PtPd3Ge4 [Pm] by PBEsol -> formation energy -0.52 eV/atom
Na$_{2}$BaNI [P4/mmm] by r2SCAN -> formation energy -0.71 eV/atom
HfO$_{2}$ (hafnium dioxide) [Pca2$_{1}$] by PW91 (remark: doubtful: it includes the strain energy of another functional's geometry) -> formation energy -3.48 eV/atom [experiment: HfO2 (monoclinic, P21/c): formation enthalpy = -1144 kJ/mol]
ordered SnHf$_{0.5}$Ti$_{0.5}$O$_{3}$ [I4mm] by RPBE (remark: doubtful: it includes the strain energy of another functional's geometry) -> formation energy -2.24 eV/atom
MoNbS$_{4}$ [Cmmm] by SCAN (remark: doubtful: it includes the strain energy of another functional's geometry) -> formation energy -0.76 eV/atom
RbGeI$_{3}$ (rubidium germanium triiodide) [P2$_{1}$/m] by PBE -> formation energy -0.93 eV/atom
ordered In$_{0.375}$Ga$_{0.375}$Al$_{0.25}$P [P3m1] by LDA (remark: doubtful: it includes the strain energy of another functional's geometry) -> formation energy -0.33 eV/atom
CuFeI$_{4}$ [Cm] by r2SCAN+rVV10 (remark: doubtful: it includes the strain energy of another functional's geometry) -> formation energy -0.45 eV/atom